Calculated properties

- Ti6IrCo [I4/mmm, No. 139], +6.75% shear strain between [110] and [001]: PBEsol+DMFT largest lasting moment of a d shell in the paramagnet 0.491 μB, largest instantaneous moment of a d shell 1.673 μB, mass enhancement of the quasiparticles 1.339
- LaCuO3 [R-3c]: PBEsol+DMFT largest lasting moment of a d shell in the paramagnet 0.109 μB, largest instantaneous moment of a d shell 0.941 μB, mass enhancement of the quasiparticles 1.316
- Fe5Zn [P4/mmm]: PBEsol+DMFT largest lasting moment of a d shell in the paramagnet 1.843 μB, largest instantaneous moment of a d shell 2.358 μB
- MnNi2Sb [P4/mmm]: PBEsol+DMFT largest lasting moment of a d shell in the paramagnet 3.392 μB, largest instantaneous moment of a d shell 3.562 μB
- RuBC [P21/m, No. 11]: PBEsol+DMFT largest lasting moment of a d shell in the paramagnet 0.106 μB, largest instantaneous moment of a d shell 1.529 μB, mass enhancement of the quasiparticles 1.137
- RbCrS2 [C2/c, No. 15]: PBEsol+DMFT largest lasting moment of a d shell in the paramagnet 2.309 μB, largest instantaneous moment of a d shell 2.862 μB
- CrPt12Zn3 [P4/mmm]: PBEsol+DMFT largest lasting moment of a d shell in the paramagnet 3.152 μB, largest instantaneous moment of a d shell 3.493 μB
- MoIr3Al2 [P4/mmm, No. 123]: PBEsol+DMFT largest lasting moment of a d shell in the paramagnet 0.148 μB, largest instantaneous moment of a d shell 1.778 μB, mass enhancement of the quasiparticles 1.076
- Ta3VC4 [Pm-3m, No. 221], -0.8% uniaxial strain along [001]: PBEsol+DMFT largest lasting moment of a d shell in the paramagnet 0.323 μB, largest instantaneous moment of a d shell 1.801 μB, mass enhancement of the quasiparticles 1.196
- Hf3MoN3 [R3m, No. 160], at 3 GPa: PBEsol+DMFT largest lasting moment of a d shell in the paramagnet 0.281 μB, largest instantaneous moment of a d shell 1.736 μB, mass enhancement of the quasiparticles 1.117
- TaTiMoPd [P4mm]: PBEsol+DMFT largest lasting moment of a d shell in the paramagnet 0.097 μB, largest instantaneous moment of a d shell 1.699 μB, mass enhancement of the quasiparticles 1.082
- half-Heusler TiPtGe, +0.75% uniaxial strain along [110]: PBEsol+DMFT largest lasting moment of a d shell in the paramagnet 0.042 μB, largest instantaneous moment of a d shell 1.573 μB